{"compound": "tetragonal mercury manganese telluride HgMn4Te4", "space_group": "I4/mmm", "method": "r2SCAN+rVV10", "atomic volume [A^3/atom]": 29}